DFT results

crystal	symmetry	system	functional	surface energy σ [J m-2]
hexagonal FeInO$_3$	P6$_3$/mmc, hexagonal	(10-11)-oriented surface, a half-occupied layer of In termination above 2 O	r2SCAN+U	1.48
Ti$_4$CO	I4$_1$md, tetragonal	(110)-oriented surface, 2 Ti termination above CO	DFT (r2SCAN)	2.88
Al$_2$(HPO$_3$)$_3$	P6$_3$/m, hexagonal	(11-22)-oriented surface, H termination above 2 O (out of PO$_3$), Al$_2$HPO$_2$ (out of Al$_2$HP$_2$O$_2$), O, P (out of Al$_2$HP$_2$O$_2$), PO (out of PO$_3$), H and 2 O	DFT (r2SCAN)	0.37
SrCaCrF$_7$	Pnma, orthorhombic	(010)-oriented surface, F termination above F and SrCaCrF$_3$	r2SCAN+U	0.40
orthorhombic CaTiO3	Pnma	(100) surface, ending in 2 O over Ca	DFT (r2SCAN)	1.19
Ru$_2$Zn$_3$Sn$_2$	Pnma, orthorhombic	(100)-oriented surface, RuZn termination above Zn	DFT (r2SCAN)	1.55
Sc$_2$WO$_6$	P4$_2$/mnm, tetragonal	(110)-oriented surface, O termination above 2 O	DFT (r2SCAN)	1.04
ordered Sr$_{1.5}$Ca$_{0.5}$Ge	Ibam, orthorhombic	(010)-oriented surface, Sr termination above Ge	DFT (r2SCAN)	0.64
Ta$_4$Rh$_5$	I4/mmm, tetragonal	(100)-oriented surface, a half-occupied layer of Ta$_2$Rh termination above 2 Rh	DFT (r2SCAN)	2.79
half-Heusler HfRuSb	-	(110)-oriented surface, HfRuSb termination above HfRuSb	DFT (r2SCAN)	1.54
Li2NbF6	P-31m	(10-10) surface, ending in LiF2 over NbF2	DFT (r2SCAN)	0.34
Sc$_4$GeSe$_3$	I4/mmm, tetragonal	(100)-oriented surface, Sc$_4$GeSe$_3$ termination above Sc$_4$GeSe$_3$	DFT (r2SCAN)	0.61
SrCr2As2	I4/mmm	(101) surface, ending in As over Cr	DFT (r2SCAN)	1.00
Sc3InO	Pm-3m	(110) surface, ending in half a plane of Sc over ScInO	DFT (r2SCAN)	1.41
D022 VPt$_3$	I4/mmm, tetragonal	(001)-oriented surface, a half-occupied layer of Pt termination above VPt	DFT (r2SCAN)	2.02
MnTiO$_4$	P2$_1$/c, monoclinic	(10-1)-oriented surface, 2 O termination above MnTi	r2SCAN+U	1.27